DFT results

crystal & space group & case & theory & remark & result \\
\hline
β-Si$_{3}$N$_{4}$(0001) slab capped with 6.0 NH$_{2}$/nm² and 6.0 NH/nm² & - & etch step (*N)2(*NH)Si(CF3) + HF(g) + H2O(g) → (*N)2SiF(CF3) + *NH2 + H2O(g) (HF breaking the Si-N back bond (to *NH), with H2O as the proton's relay), 1.50 nm² cell & r²SCAN+rVV10 & this method missed its lab check on barriers; a lower path may exist; the path runs on past a lower adduct & transition-state energy relative to the separated reactants 0.79 eV; reverse energy barrier ΔE‡ relative to an intermediate 1.29 eV \\
bare wurtzite ZnO(10-10) & - & surface O atom (bonded to 2 Zn, and to Si of the adsorbate; 0.5 Å above the adsorbate-free surface's top heavy atom) beside the adsorbed product of the step SiH3* → SiH2* + H* (earlier: SiH3(NiPr2) dissociates at its bond to NiPr2), coverage 0.75 per nm² & PBEsol ΔSCF on r²SCAN+rVV10 geometries & its lab check passed, but had no case like this; the product may have lower forms & E$_{B}$(O 1s) (adsorbate-free surface E$_{vac}$ = 0, calibrated to one experimental line) 536.41 eV; binding energy offset of the oxygen 1s photoemission peak from the substrate's own peak 0.79 eV \\
SiH$_{3}$N(CH$_{3}$)$_{2}$* → N(CH$_{3}$)$_{2}$* + SiH$_{3}$* on silicon-terminated C54-TiSi$_{2}$(111) with 13.2 preadsorbed F/nm² & - & 1.36 nm² cell & harmonic transition-state theory on optB88-vdW//rev-vdW-DF2 & the same calculation in rev-vdW-DF2 missed its lab check on clean surfaces' barriers; the surface itself rearranges; the layer rearranges into a lower form than its reference; it may split as it lands; the layer has a lower arrangement that the search missed; the barrier may be too high, as the path starts above the reactants' lowest state; counts from the reactant's rearranged layer; the top may be too high, as its layer is in a higher form than the reactant's; the search may have missed a lower arrangement of the layer; may include a further rebuilding of the surface; the layer is metastable; may be too fast, as any rise to the separated fragments isn't counted & log10 of the forward rate constant in s⁻¹ at 200 °C -6.6; log10 of the forward rate constant in s⁻¹ at 300 °C -3.2; log10 of the forward rate constant in s⁻¹ at 400 °C -0.9 \\
diamond(100)-(2×1), with one H on each dimer atom & - & recoil ejection of CH from the surface, kick along the outward normal to the group CH as a whole, which has 3 C-C bonds to the surface and whose C lies 1.01 Å below the highest atom, 1.01 nm² cell at 0 K & r²SCAN+rVV10 on r²SCAN geometries & the same calculation in r2SCAN missed its lab check on differences between elements' cohesive energies & E$_{removal}$ (neutral CH to infinite separation, unrelaxed) 11.81 eV \\
a single Pb adatom on monolayer MoTe2 & - & - & rev-vdW-DF2 & the same calculation in r2SCAN+rVV10 missed its lab check on metal adatoms & adatom binding energy relative to the free atom (negative = bound) -1.142 eV \\
MoOCl$_{4}$* dissociation to MoOCl$_{3}$* + Cl* on CO/Mo(321) with 7.2 CO species/nm² & - & 1.11 nm² cell & rev-vdW-DF2 & this method missed its lab check on clean surfaces' barriers; the layer rearranges into a higher form than its reference, and a lower one may exist; any barrier to entering the layer is left out & transition-state energy referenced to the vapor-phase reactant -4.15 eV \\
α-quartz GeO$_{2}$ & P3$_{1}$21 & Ti dopant on a Ge site, charge 0, atom: Ge with 4 O at 1.74 to 1.76 Å, 3.2 Å from the defect & r²SCAN ΔSCF & such values missed their lab check & E$_{B}$(Ge 2p) − E$_{B}$(Ge 2p, perfect crystal) -0.14 eV; initial-state Ge 2p binding-energy shift with respect to the pristine crystal -0.09 eV; final-state contribution to the Ge 2p core-level shift relative to the perfect crystal -0.05 eV \\
hexagonal ZrB$_{2}$ & P6/mmm & Ir dopant on a B site, rich limits set by the pure elements or spontaneous vacancies, ignoring other compounds & RPBE on r²SCAN geometries & not checked against measurements; may not be converged with the cell's size & dissolution energy of Ir from bulk Ir (Zr-rich) 2.87 eV; dissolution energy of Ir from bulk Ir (B-rich) 4.36 eV \\
α-quartz SiO2 & P3221 & C on Si's site next to interstitial Li, charge 0, spin 1/2, about C1 symmetry, nucleus: C with 3 O at 1.32 to 1.40 Å, part of the defect and with the most spin & r²SCAN on HSE06 geometries & - & Voronoi atomic spin population ρ 0.677 electrons \\
GaN (10-10) surface, otherwise clean & - & reaction CH3* + H* → CH4(g) (recombinative desorption) at two bonded surface atoms (In-CH3 and N-H), 1.32 nm² cell & ωB97M-V//r²SCAN+rVV10 & r2SCAN+rVV10 missed its lab check on barriers & E$_{a}$ 2.89 eV; E$_{b}$,rev referenced to the adsorbed products 1.14 eV \\
GeS$_{2}$ (amorphous) & - & reaction Ge-S + HCl → Ge-Cl + H-S of one molecule with one Ge-S bond, at one 2.22 Å bond picked as typical, with the attacked Ge bonded to 4 S, and the leaving S to 2 Ge at an angle of 106° to the bond & r²SCAN on r²SCAN+rVV10 geometries & the same calculation in r2SCAN+rVV10 missed its lab check on reaction energies; a learned potential made the glass & energy of reaction from the separated gas molecule and glass, negative when energetically favored 0.40 eV \\
S substituting for Ni at the coincidence interface of Si-terminated NiSi$_{2}$(111) with Ta-terminated WC-type TaN(0001) & - & one solute atom per 0.88 nm², matched at 7:12 surface cells, rotated by 10.9°, TaN strained by -1% and -1% & r2SCAN meta-GGA & not checked against measurements; an idealized interface, with no sites tried inside the TaN; the solute relaxes over 1 Å off that site & energy of the solute at its most stable segregation site minus that on a substitutional site in bulk NiSi$_{2}$ -2.43 eV \\